{"compound": "ZrHfCa2Sb2P2", "space_group": "P2/m", "method": "LAK", "remark": "doubtful: it includes the strain energy of another functional's geometry", "ΔE_mix vs. P2/m Ca2HfZrSb4 and P2/m Ca2HfZrP4 [meV/atom]": 131.9}